- SrHBr(001)/K₂Pt(110) heterojunction: r2SCAN+rVV10 with HSE06 band edges hole barrier from the film into the substrate -2.51 eV, electron barrier from the substrate into the film 0.439 eV